DFT results

| crystal | symmetry | system | method | 100 × F_cubic/F_harmonic at classical thermal displacements | four-phonon percentage of the total scattering rate of heat-carrying phonons | tunnelling contribution as a percentage of thermal conductivity |
|---|---|---|---|---|---|---|
| hexagonal K3Ta3O6(BO3)2 | P-62m | T = 300 K | DFT (r2SCAN) | 14 | 22 | 29 |
| orthorhombic barium bismuth indium sulfide Ba2BiInS5 | Cmc2_1 | T = 600 K | r2SCAN+rVV10 | 30 | 15 | 24 |